Calculated properties

According to LC-ωPBE-D3(BJ)/SMD//B3LYP-D4, the aqueous cleavage of the Si-H bond of Si(SiH3)(CH3)(OH)-H (a cluster model of silicon with carbon) by OH⁻ (3 further explicit waters, etchant at 1 mol/L, associative path) (remark: this method missed its lab check) has a Δ‡G at 25 °C (greatest increase from the reactants or any preceding local minimum) of 59.8 kJ/mol and a lg(k/s⁻¹) per bond from Eyring theory at 25 °C and c(etchant) = 1 mol/L of 2.3.
At the ωB97M-V/C-PCM//B3LYP-D4 level, the aqueous cleavage of the Si-O bond of Si(CH3)3-OSiH3 (a cluster model of a low-k organosilicate) by H2SO4 (3 further explicit waters, etchant at 1 mol/L, its parts already together, direct path with no adduct) (remark: this method missed its lab check) shows a Δ‡G at 25 °C (greatest increase from the reactants or any preceding local minimum) of 85.3 kJ/mol and a log10(k_Eyring/s⁻¹) per bond at 25 °C with 1 mol/L pre-associated etchant of -2.1.
According to ωB97M-V/SMD//B3LYP-D4, hydrolysis of the Ge–Si bond in the SiGe cluster model Ge(SiH₃)₃-SiH₃ by H2O in aqueous solution (3 further explicit waters, in pure water, an alternative to the lowest path found, direct path with no adduct) (remark: this method missed its lab check; ωB97M-V's barriers for Ge and SiGe are far above those from measured etch rates) has a Δ‡G at 25 °C (greatest increase from the reactants or any preceding local minimum) of 227.2 kJ/mol.
At the LC-ωPBE-D3(BJ)/SMD//B3LYP-D4 level, the Ge–Si oxidation reaction between HO₂⁻ and the GeH₂(SiH₃)–SiH₃ molecular cluster model of SiGe in aqueous solution (2 further explicit waters, etchant at 1 mol/L, multistep oxidation) (remark: this method missed its lab check; ωB97M-V's barriers for Ge and SiGe are far above those from measured etch rates) shows a Δ‡G at 25 °C (greatest increase from the reactants or any preceding local minimum) of 74.1 kJ/mol and a lg(k/s⁻¹) per bond from Eyring theory at 25 °C and c(etchant) = 1 mol/L of -0.2.
At the LC-ωPBE-D3(BJ)/SMD//B3LYP-D4 level, the aqueous oxidation of the Ge-Ge bond of GeH2(GeH3)-GeH3 (a cluster model of germanium) by peracetic acid with HF (3 further explicit waters, etchant at 1 mol/L, its parts already together, one-step oxidation) (remark: this method missed its lab check; B3LYP-D4 and ωB97M-V disagree, so the saddle may be misplaced; ωB97M-V's barriers for Ge and SiGe are far above those from measured etch rates) shows a Δ‡G at 25 °C (greatest increase from the reactants or any preceding local minimum) of 178.9 kJ/mol and a log10(k_Eyring/s⁻¹) per bond at 25 °C with 1 mol/L pre-associated etchant of -18.5.
At the r2SCAN-D4/SMD//B3LYP-D4 level, the aqueous oxidation of the Ge-Ge bond of Ge(GeH3)(SiH3)(OH)-GeH3 (a cluster model of SiGe) by HO2⁻ (3 further explicit waters, etchant at 1 mol/L, one-step oxidation) (remark: this method missed its lab check; ωB97M-V's barriers for Ge and SiGe are far above those from measured etch rates) shows a Δ‡G at 25 °C (greatest increase from the reactants or any preceding local minimum) of 38.6 kJ/mol and a lg(k/s⁻¹) per bond from Eyring theory at 25 °C and c(etchant) = 1 mol/L of 6.0.
At the LC-ωPBE-D3(BJ)/SMD//B3LYP-D4 level, HF-induced splitting of Ge(OH)₃-OGeH₃ (GeO₂ model cluster) at its Ge–O bond under aqueous conditions (3 further explicit waters, etchant at 1 mol/L, associative path) (remark: this method missed its lab check) shows a Δ‡G at 25 °C (greatest increase from the reactants or any preceding local minimum) of 46.7 kJ/mol and a lg(k/s⁻¹) per bond from Eyring theory at 25 °C and c(etchant) = 1 mol/L of 4.6.
At the LC-ωPBE-D3(BJ)/SMD//B3LYP-D4 level, the aqueous cleavage of the Si-Si bond of SiF-Si at a corner of a ten-atom cage cut from silicon and capped with H, as on a (111) face (a cluster model of silicon) by water (3 further explicit waters, in pure water, an alternative to the lowest path found, associative path) (remark: this method missed its lab check; rough, as a constrained structure stands in for a saddle) shows a Δ‡G at 25 °C (greatest increase from the reactants or any preceding local minimum) of 130.5 kJ/mol.